First-principles data

1. AuZn2 (space group Pnma): r2SCAN interband ε2 (3 eV) 15, interband ε2 (5 eV) 3.8